Simulation summary

Task: estimate the CHGNet 0.3.0 (machine-learned potential) result for the (100) Br2 Cl4 Cs2 Ir1 surface (space group #139) (film 11.1 angstroms in thickness).
Answer: surface energy γ 0.1 J m⁻²

Q: What does HSE06 give for the neutral point defect V_Sb (site 1 of 4) in Al2 In5 Sb7 (space group #1) (periodic cell with 28 atoms)?
A: The computed largest gap near E_F is 0.301 eV and the computed occupied-unoccupied gap is 0.000 eV.

Task: estimate the LAK result for Au1 Rh1 Sb2 Ta12 (space group #25) (remark: doubtful: it includes the strain energy of another functional's geometry).
Answer: E_mix (ref. Ta6RhSb and Ta6AuSb, both P-4m2) -4.184 meV/atom

Task: estimate the TM result for the point defect Ir_Pt (site 1 of 2) in Co4 Pd1 Pt3 (space group #123) (doped with 8.33% iridium).
Answer: electronic density of states near the Fermi level (within about 0.4 eV) 1.027 states/eV per atom, degree of spin polarisation around E_F -53.96 %, M_tot per cell 36.35 μB and maximum site-projected spin moment 1.953 μB

Q: What does r²SCAN+D3(BJ)-ATM give for the neutral point defect Li_i in Mg1 O2 V1 (space group #12) (periodic cell with 32 atoms) (remark: doubtful)?
A: The M_tot per cell is 0.366 μB and the maximum site-projected spin moment is 2.208 μB.

Task: estimate the SevenNet-0 (machine-learned potential) result for Co6 Fe1 Ni6 Ru1 (space group #38).
Answer: shear sound speed (polycrystalline) 2.462 km/s and θ_D^el 370.6 K

Task: estimate the r2SCAN result for the neutral point defect H_i in At1 O6 Rh1 Sr1 (space group #149) (periodic cell with 27 atoms).
Answer: M_tot per cell 1 μB and maximum site-projected spin moment 0.344 μB

Task: estimate the r2SCAN result for Al4 Mg1 Sr1 (space group #191).
Answer: formation energy from the elements -0.2 eV atom⁻¹

Q: What does HISS+SOC give for the (010) surface of Ag2CdSiSeTe3 (space group Cm) (17.5 Å film)?
A: The conduction band minimum below the vacuum level is 4.2 eV.

Task: estimate the PBEsol result for the (0001) Co1 Ni2 surface (space group #164) (film 6.0 angstroms in thickness).
Answer: computed E_g 0.0 eV

Q: What does r2SCAN give for the (11-20) surface of WMo2AlN4 (space group P3m1) (4.4 Å film)?
A: The work function Φ is 3.8 eV.

Task: estimate the MACE-MPA-0+D3(BJ) (machine-learned potential) result for Cd1 Ge1 Hg1 P4 Si1 (space group #82).
Answer: K_0 83 GPa